monoclinic YInTe₂ (yttrium indium telluride) (P2/m) was studied in r²SCAN+rVV10, where its distance to the next valence band equals 0.51 eV.
monoclinic Sr₂Bi₂O₅ (strontium bismuth oxide) (P2₁/m) was studied in DFT (r2SCAN), where its distance to the next valence band equals 0.07 eV.
Within r²SCAN+rVV10, tetragonal CsNa₂SbS₄ (I4̄2m) is found to have a distance to the next valence band of 0.00 eV.
CsRb(NO3)2 (C2/c) was studied in DFT (r2SCAN), where its distance to the next valence band equals 0.00 eV.